First-principles data

[HSE06] rhenium nitride tetrachloride in I4, no. 79, S replacing N (S_N), 1 in 4: calculated largest Eg near the Fermi energy = 0.745 eV, calculated highest occupied to lowest unoccupied eigenvalue gap = 0.399 eV, total spin moment per cell = 1 Bohr magnetons, largest atomic spin magnetic moment = 0.928 Bohr magnetons